Calculated properties

MgSc2S3 (P-3m1) was studied in r2SCAN, where its E_form equals -1.95 eV per atom. AcHg2In (Cmcm) was studied in r²SCAN+rVV10, where its E_form equals -0.51 eV per atom.